Calculated properties

Y3AuZn2 [P4/mmm], neutral Zn-site vacancy (V_Zn), 24-atom supercell by r2SCAN meta-GGA → average DOS within approximately ±0.4 eV of the Fermi level 0.711 states/eV per atom
Fe3N2 [Pnma], (100) surface, 5.7 Å film by GGA-PBEsol (remark: doubtful) → work function Φ 4.33 eV
LaAgZn2 [Fm-3m] by GGA-PBEsol → theoretical VBM–CBM gap 0.00 eV
Mo2IrRh [Pmm2], neutral Mo antisite on the Rh site (Mo_Rh), 32-atom supercell by r2SCAN meta-GGA → average DOS within approximately ±0.4 eV of the Fermi level 0.792 states/eV per atom
silicon dioxide (SiO2) [P6322], Fe atom occupying a Si lattice site (Fe_Si), substituted fraction x = 1/12 by r2SCAN meta-GGA → net μ_spin per cell 4 Bohr magnetons, largest on-site spin moment 3.450 Bohr magnetons
BaCaZn [P4/nmm], Ag atom occupying a Zn lattice site (Ag_Zn), substituted fraction x = 1/8 by r2SCAN meta-GGA → lattice constant a 3.909 Å, c-axis length 14.23 Å, average bond length at the dopant site (12 nearest neighbors) 3.533 Å, change in cell volume per atom 0.140 %
TiCo2Pt [P42/mmc], Zr atom occupying a Ti lattice site (Zr_Ti), substituted fraction x = 1/8 by r2SCAN meta-GGA (remark: doubtful) → average DOS within approximately ±0.4 eV of the Fermi level 0.529 states/eV per atom, spin polarization around the Fermi energy -80.83 %, net μ_spin per cell 14.29 Bohr magnetons, largest on-site spin moment 1.354 Bohr magnetons
Li3CuCl4 [R3m], neutral Cl-site vacancy (V_Cl) (site 3 of 4), 32-atom supercell by GGA-PBEsol → net μ_spin per cell 1 Bohr magnetons, largest on-site spin moment 0.040 Bohr magnetons
Au7Cu2 [P-62m], neutral B interstitial (B_i), 27-atom supercell by r2SCAN meta-GGA (remark: doubtful) → average DOS within approximately ±0.4 eV of the Fermi level 0.277 states/eV per atom
Sc3VRu4 [P4/mmm], La substituting for Sc (14-fold site), 1 in 12 by mBEEF → average DOS within approximately ±0.4 eV of the Fermi level 0.490 states/eV per atom
MgCd2Zn3Te6 [Pmm2] by vdW-DF2 → theoretical largest energy gap near the Fermi level 0.858 eV, theoretical E_LUMO − E_HOMO 0.858 eV
Pd3Bi(100) slab [Pmma], 11.7 Å thick film by HSE12 → theoretical VBM–CBM gap 0.00 eV
Pb8Cd2Te3SSe6 [Pm] by GGA-PBEsol → theoretical density 8.111 g/cm3, average nearest-neighbor distance 2.959 Å, lattice constant a 7.504 Å, lattice parameter b 4.308 Å, c-axis length 17.74 Å, angle between the a and c axes of the conventional cell 98.32 degrees
YNbSn [P4/nmm], neutral interstitial Y (Y_i), 24-atom cell, μi = μi(pure element) by GGA-PBEsol → ΔEf 3.34 eV
Y5SnSe4 [I4/m], (100) surface, 4.6 Å film by HSE06 hybrid DFT (remark: doubtful) → work function Φ 2.85 eV
Sr3HfRu2O9 [P-3m1] by r2SCAN meta-GGA → theoretical density 6.868 g/cm3, average nearest-neighbor distance 2.141 Å, lattice constant a 5.639 Å, c-axis length 6.915 Å, average distance between Ru and its 6 nearest neighbours 1.974 Å
Pd2AuSn4(10-11) slab [R-3m], 7.5 Å thick film by vdW-DF-cx → theoretical VBM–CBM gap 0.00 eV
V2Fe3Si(10-10) slab [P63/mmc], 4.0 Å thick film by GGA-PBEsol → work function Φ 4.45 eV
TiVO4 [I41md] by HSE06 hybrid DFT (remark: doubtful: it includes the strain energy of another functional's geometry) → heat of formation -2.85 eV per atom
HfSnS2Te2 [Cm], Sb atom occupying a Te lattice site (Sb_Te) (site 3 of 3), substituted fraction x = 1/12 by r2SCAN meta-GGA → substitutional energy 1.02 eV
MgMo2Si2(100) slab [P4/mbm], 13.2 Å thick film by r2SCAN+SOC → average DOS within approximately ±0.2 eV of the Fermi level 0.562 states/eV per atom
Mg2NiO3 [P-3m1], neutral O-site vacancy (V_O) (next to 3 Mg and 3 Ni), 54-atom supercell by HSE06 hybrid DFT → theoretical E_LUMO − E_HOMO 1.619 eV, net μ_spin per cell 18 Bohr magnetons, largest on-site spin moment 1.731 Bohr magnetons
KIrS2(11-20) slab [R3m], 9.2 Å thick film by SevenNet-l3i5 (machine-learned potential) → surface energy per unit area 0.62 J m-2
CsCl-type TiRu, Er atom occupying a Ti lattice site (Er_Ti), substituted fraction x = 1/16 by GGA-PBEsol → substitutional energy 1.65 eV